First-principles data

vasilite (Pd16S7) / r²SCAN / average linear TEC at T = 1000 K 13.2 ppm/K / average linear TEC at T = 1300 K 13.3 ppm/K
scandium digermanide (ScGe2) (space group Cmcm) / r²SCAN / highest phonon energy ħω_max 34 meV
FeO6PdPt2 (space group Cmmm) / r2SCAN+U and HSE06 / high-frequency dielectric constant 7.28 / ionic dielectric constant ε_ion 3.62 / refractive index n 2.70 / optical birefringence 0.156 / sub-gap reflectivity R 0.211 / electronic polarizability αe 18.1 Å³ per formula unit
CaMgB14 (space group Imma) / r²SCAN (remark: without LO-TO splitting) / ω_max(Γ) 1021 cm^-1